DFT results

Q: What does HSE06 give for InGaP2 (Pmn21)?
A: The ΔEf is -0.4 eV/atom.

Task: estimate the r2SCAN result for RbNi2F6 (Fd-3m).
Answer: calculated E_gap 0.0 eV